Calculated properties

r2SCAN+U gives CoO2 (Pbcn) a permittivity at 633 nm (ε1) of 5.0 and a permittivity at 633 nm (ε2) of 4.6.
r²SCAN predicts that YZrMo4 (F-43m) has a permittivity at 633 nm (ε1) of -4.2 and a permittivity at 633 nm (ε2) of 38.
r²SCAN predicts that Ru2Rh2Pt (P-3m1) has a permittivity at 633 nm (ε1) of -26 and a permittivity at 633 nm (ε2) of 44.
r²SCAN gives NbV2Ir (P4_2/mmc) a permittivity at 633 nm (ε1) of -4.7 and a permittivity at 633 nm (ε2) of 41.
r2SCAN+U+rVV10 predicts that Sr2MnO3Br (P4/nmm) has a permittivity at 633 nm (ε1) of 3.8 and a permittivity at 633 nm (ε2) of 0.83.
r²SCAN predicts that ScSn3 (Cmcm) has a permittivity at 633 nm (ε1) of -12 and a permittivity at 633 nm (ε2) of 30.
r²SCAN gives Ag2Au2In (C2/c) a permittivity at 633 nm (ε1) of -19 and a permittivity at 633 nm (ε2) of 8.5.
r²SCAN gives SrRh3Ge2 (Imma) a permittivity at 633 nm (ε1) of -1.2 and a permittivity at 633 nm (ε2) of 19.
r2SCAN+rVV10 gives La3SbI3 (I4_132) a permittivity at 633 nm (ε1) of 1.8 and a permittivity at 633 nm (ε2) of 3.4.
r²SCAN predicts that Ni2Zn3 (P4/mmm) has a permittivity at 633 nm (ε1) of -8.7 and a permittivity at 633 nm (ε2) of 15.
r²SCAN predicts that Sc8As3SeS4 (R-3m) has a permittivity at 633 nm (ε1) of 3.0 and a permittivity at 633 nm (ε2) of 4.2.
r²SCAN gives BaLaCu2Ge2 (P-3m1) a permittivity at 633 nm (ε1) of -2.7 and a permittivity at 633 nm (ε2) of 8.3.
r²SCAN gives La2MgNi4Ge3 (P-4m2) a permittivity at 633 nm (ε1) of -1.0 and a permittivity at 633 nm (ε2) of 16.
r²SCAN predicts that Sc2AgZn (Fm-3m) has a permittivity at 633 nm (ε1) of -0.11 and a permittivity at 633 nm (ε2) of 11.
r²SCAN gives HfB (Cmcm) a permittivity at 633 nm (ε1) of 5.0 and a permittivity at 633 nm (ε2) of 17.
r²SCAN gives TaMnNi2 (P4/mmm) a permittivity at 633 nm (ε1) of 10 and a permittivity at 633 nm (ε2) of 29.
r²SCAN gives Mn2Co2NiIrAl2 (P-4m2) a permittivity at 633 nm (ε1) of 12 and a permittivity at 633 nm (ε2) of 19.
r²SCAN predicts that ZrTi2O (Cmmm) has a permittivity at 633 nm (ε1) of -0.33 and a permittivity at 633 nm (ε2) of 26.
r2SCAN+rVV10 predicts that SrLa4As5 (Immm) has a permittivity at 633 nm (ε1) of 4.9 and a permittivity at 633 nm (ε2) of 6.1.
r²SCAN predicts that Pd7SnBi2As2 (I4/mmm) has a permittivity at 633 nm (ε1) of -16 and a permittivity at 633 nm (ε2) of 25.
r²SCAN gives LiLaMg11 (C2/m) a permittivity at 633 nm (ε1) of -21 and a permittivity at 633 nm (ε2) of 17.
r²SCAN gives Sr3Ni2Cu2As4 (P-3m1) a permittivity at 633 nm (ε1) of 4.0 and a permittivity at 633 nm (ε2) of 5.9.
r²SCAN predicts that Ru2GaSn (Fm-3m) has a permittivity at 633 nm (ε1) of 9.5 and a permittivity at 633 nm (ε2) of 12.
r²SCAN predicts that Ti2Pt3Zn2 (R-3m) has a permittivity at 633 nm (ε1) of 3.2 and a permittivity at 633 nm (ε2) of 20.